First-principles data

Crystal; Space group; Case; Functional; Remark; Result
hexagonal lanthanum(III) oxide; -; +1.2% shear, axes [0001] and [1-100]; r2SCAN; doubtful; harmonic mean of the directional hole effective masses 2.054 m_e
GaInZnSe₃Te; P1, #1; -; PBEsol+D3(BJ); -; harmonic mean of the directional hole effective masses 0.275 m_e
C₈H₅IN₂O₆; P-1, #2; -; r²SCAN+D3(BJ); doubtful; harmonic mean of the directional hole effective masses 5.560 m_e
SrZrF₆ (strontium hexafluorozirconate); Fm-3m, #225; lattice parameters set to SrTiF₆ values; LDA; doubtful; harmonic mean of the directional hole effective masses 5.046 m_e
Si2H4O2SSe; Pc; -; r²SCAN+rVV10; -; harmonic mean of the directional hole effective masses 2.761 m_e
SnAlLiSe₄; I-4, #82; -; EV93; -; "harmonic mean of the directional hole effective masses 0.606 m_e; median energy of optical transitions 5.623 eV"
Al₂InYO₆; Cm, #8; -; r²SCAN+D3(BJ); -; harmonic mean of the directional hole effective masses 1.744 m_e
Na₃TeF; Pm-3m, #221; (001) in-plane biaxial strain of +1.5%; revTPSS; -; "harmonic mean of the directional hole effective masses 0.791 m_e; strain energy per atom 0.630 meV atom⁻¹; mean in-plane stress (negative in compression) 0.968 GPa"
Al₄Te₄BrClI₂; P1, #1; -; r²SCAN+D3(BJ); -; harmonic mean of the directional hole effective masses 0.660 m_e
ScAuTe₂; I-42d, #122; -; PBEsol; -; harmonic mean of the directional hole effective masses 1.064 m_e
C₆H₆O₄; P2₁, #4; at p = 1 GPa; r²SCAN+D3(BJ); doubtful; harmonic mean of the directional hole effective masses 3.090 m_e
Hg₂Zn₂MgTe₅; Imm2, #44; -; r2SCAN; -; harmonic mean of the directional hole effective masses 0.197 m_e